Calculations on the (100) surface of IrO2 [P42/mnm] (11.2 Å film) with GGA-PBEsol (remark: doubtful: the cells may differ in a second way, such as a distortion that only some of them made, so their differences needn't come from the stated change) yield a density of states within about 0.2 eV of the Fermi level of 0.797 states/eV per atom.

With HSEsol, we obtain for a (100)-cut slab of CsAgBr$_{2}$ (approx. thickness 10 Å, Li instead of the outermost Ag) an electron affinity of 2.13 eV.

With GGA-PBEsol, we obtain for $\mathrm{Cu_{Zn}}$ in ZnGeH$_{6}$ [No. 148] (1 in every 4 substituted) a density of states within about 0.4 eV of the Fermi level of 0.087 states/eV per atom.

With PET-OMat-S (machine-learned potential), we obtain for neutral $\mathrm{Se_{Pb}}$ in lead selenide [No. 164] (supercell size: 36 atoms, chemical potential limit: Pb-rich) (remark: doubtful: the cell's symmetry or starting geometry may have kept it from a lower structure) a formation energy of 3.88 eV.